DFT results

At the GGA-PBEsol level, CoRh₂Pd (space group I-4m2, no. 119) shows a mean atomic volume of 13.1 Å^3/atom.